With r2SCANh, we obtain for monoclinic BiSbSSe2 (C2/m) a theoretical band gap of 0.57 eV. Calculations on HfZrN2O (I4mm) (+1.5% uniaxial strain along [110], other dimensions held) with DFT (LDA) yield a strain energy of 3.628 meV per atom and a σ_uniaxial (tensile > 0) of 4.526 GPa. With DFT-HSE06, we obtain for MgHfPtPd (F-43m) (remark: doubtful: it includes the strain energy of another functional's geometry) a formation enthalpy of -1.00 eV atom⁻¹. Calculations on rhombohedral B6P (R-3m) with DFT (LDA) yield an electron effective mass of 0.38 m₀. With DFT-PBEsol, we obtain for trigonal Al6P2AsSb3 (P3m1) (biaxially strained by +3% in the (11-20) plane) an atomic volume of 26.1 Å^3/atom. Calculations on VRuCoSi3 (R3m) (+1% biaxial strain in the (0001) plane) with r2SCAN+rVV10 yield a density of states within about 0.2 eV of the Fermi energy of 0.680 states/eV per atom and an average in-plane stress (σxx + σyy)/2 (tensile > 0) of 3.071 GPa. Calculations on orthorhombic intermetallic ZrAuCuSn (Pmmm) with PET-OMat-S (machine-learned potential) yield an atomic volume of 18.7 Å^3/atom. Calculations on monoclinic In2Ga2AlAs2P3 (Cm) with DFT-HSE06 yield a theoretical band gap of 1.81 eV. Calculations on chalcopyrite ZnGeP2 (biaxially strained by -1% in the (110) plane) with HSEsol+SOC yield a theoretical band gap of 1.76 eV. Measurements on unstrained ZnGeP2 (I-42d) find a band gap of 2.2 eV. Calculations on orthorhombic Cd3BeSeTe3 (Pmm2) with PET-OMAD-S (machine-learned potential) (remark: without LO-TO splitting) yield a highest optical phonon frequency at Γ of 443 cm⁻¹. With MACE-MPA-0 (machine-learned potential), we obtain for CaCo2SiSb (I4mm) (-2.4% biaxial strain in the (001) plane) a strain energy of 8.804 meV per atom and an average in-plane stress (σxx + σyy)/2 (tensile > 0) of -3.568 GPa. Calculations on tetragonal Co4Si (cobalt silicide) (I4/m) with DFT-PBEsol yield a single-crystal elastic constant C13 of 180.7 GPa, a single-crystal elastic constant C33 of 325.8 GPa, a single-crystal elastic constant C44 of 124.6 GPa, a largest on-site spin moment of 1.087 Bohr magnetons, a νH of 0.340 and a longitudinal acoustic velocity (polycrystalline average) of 6.342 km/s. With DFT-PBEsol, we obtain for monoclinic Al2B2AsBi3 (C2) a lowest zone-centre optic mode frequency (negative when imaginary) of 54.84 cm⁻¹. Calculations on monoclinic In2Ga2AsP2Sb (P2) (biaxially strained by -1% in the (100) plane) with MACE-MPA-0 (machine-learned potential) yield a strain energy of 1.212 meV per atom and an average in-plane stress (σxx + σyy)/2 (tensile > 0) of -0.730 GPa. Calculations on Li2RaGeSe4 (I-42m) with LMBJ yield a hole conductivity effective mass (directional harmonic mean) of 0.986 m₀. Calculations on Sr4CuAu (P4/mmm) with DFT-r2SCAN yield an atomic volume of 36.8 Å^3/atom. Calculations on trigonal CsScBiH (cesium scandium bismuth hydride) (P3m1) with DFT-r2SCAN yield a formation enthalpy of -0.54 eV atom⁻¹. With HSE06+BSE, we obtain for trigonal La3LuO6 (lanthanum lutetium oxide) (P3m1) (remark: doubtful) a lowest direct exciton binding energy of 0.574 eV and a n(589 nm) with excitonic effects of 2.171. Calculations on rhombohedral Cd6ZnS7 (cadmium zinc sulfide) (R3m) with DFT-HSE06 yield a theoretical lowest direct band-gap energy E_dir of 2.174 eV. Calculations on hexagonal ordered Si0.5Sn0.5 (P-6m2) (external pressure of 1 GPa) with DFT-r2SCAN (remark: without LO-TO splitting) yield a highest optical phonon frequency at Γ of 450 cm⁻¹. With DFT-r2SCAN, we obtain for rhombohedral MgLa2ZrO6 (magnesium lanthanum zirconium oxide) (R-3) a lowest zone-centre optic mode frequency (negative when imaginary) of -41.37 cm⁻¹. With DFT-PBEsol, we obtain for LaAg2Zn2 (Fmmm) an atomic volume of 20.1 Å^3/atom. With DFT-HSE06, we obtain for Ge2Sn5C (Amm2) a formation enthalpy of 0.47 eV atom⁻¹. With HSEsol, we obtain for NiV (Pm-3m) (on the lattice of MoV) a density of states within about 0.2 eV of the Fermi energy of 0.487 states/eV per atom, a spin polarisation near the Fermi level of 98.49 % and a largest on-site spin moment of 1.847 Bohr magnetons. With r2SCAN+D3(BJ), we obtain for triclinic ZnGeO3 (P-1) (remark: without LO-TO splitting) a highest optical phonon frequency at Γ of 807 cm⁻¹. With DFT (LDA), we obtain for cubic intermetallic Ag3AuIn8 (Pm-3m) a transverse elastic wave velocity in the polycrystal of 1.279 km/s and an elastic Debye temperature θD of 152.9 K. With DFT-r2SCAN, we obtain for tetragonal AgMn2InTe4 (silver manganese indium telluride) (I-42m) (biaxially strained by +0.75% in the (001) plane) a largest on-site spin moment of 4.460 Bohr magnetons, a strain energy of 0.428 meV per atom and an average in-plane stress (σxx + σyy)/2 (tensile > 0) of 0.281 GPa. With DFT-r2SCAN, we obtain for orthorhombic Sb2Te3 (Fdd2) (remark: doubtful: the gap is so narrow that the bands may be inverted) an electron effective mass of 0.14 m₀. Calculations on orthorhombic CaSnS3 (calcium tin sulfide) (Pnma) with DFT-r2SCAN yield a ρ of 3.783 g/cm^3, a mean nearest-neighbour (NN) spacing of 2.608 Å, a cell length a of 7.031 Å, a b-axis length of 9.593 Å, a c of 6.637 Å and a d_avg (S site to first-shell neighbours) of 2.630 Å. Calculations on rhombohedral Zn3In2O6 (zinc indium oxide) (R3m) (biaxially strained by +1.5% in the (0001) plane) with DFT-PBEsol yield a lowest zone-centre optic mode frequency (negative when imaginary) of 53.70 cm⁻¹. Calculations on Ir4Sn3Pb5 (P-43m) with vdW-DF3-opt1 yield an atomic volume of 23.2 Å^3/atom. Calculations on trigonal GaGeSb (P-3m1) with DFT-HSE06 yield a bulk modulus K of 56 GPa.